Formula	System	Functional	Remark	log10 of the rate constant in s⁻¹ from the adsorbed state at 100 °C	log10 of the rate constant in s⁻¹ from the adsorbed state at 200 °C	log10 of the rate constant in s⁻¹ from the adsorbed state at 300 °C	log10 of the rate constant in s⁻¹ from the adsorbed state at 400 °C
Si(100)-(2×1) with H-Si-Si-H surface dimers	reaction Si-H* + HfCp(NMe2)3 → Si-Hf(C5H5)(NMe2)2* + HNMe2 (ligand exchange on a hydrogen-ended surface), 1.18 nm² cell	transition-state theory on r2SCAN+rVV10	not checked against measurements	5.0	6.6	7.6	8.3